Simulation summary

compound  space group  case  method  remark  Fermi contact term for ⁶⁹Ga [MHz]  ⁶⁹Ga anisotropic hyperfine parameter b (A∥ = a + 2b) [MHz]
wurtzite GaN  P63mc  Fe on Ga's site next to In on Ga's site, charge 0, spin 5/2, about Cs symmetry, nucleus: Ga with 4 N at 1.94 to 1.96 Å, 3.19 Å from the atom with the most spin, mean of 2 alike  r²SCAN on HSE06 geometries  the isotropic part lacks core polarization; in a test radical the isotropic part was over 25% off the all-electron value  7.13  1.03
beta-gallium oxide  C2/m  Ca_Ga–N_O center, charge +3, spin 1/2, on the O site with 3 Ga at a mean 1.91 Å and the Ga site with 6 O at a mean 2.00 Å, about C1 symmetry, nucleus: Ga with 4 O at 1.77 to 2.02 Å, 2.6 Å from the atom with the most spin  r²SCAN on HSE06 geometries  the isotropic part lacks core polarization; in a test radical the isotropic part was over 25% off the all-electron value  73.6  6.23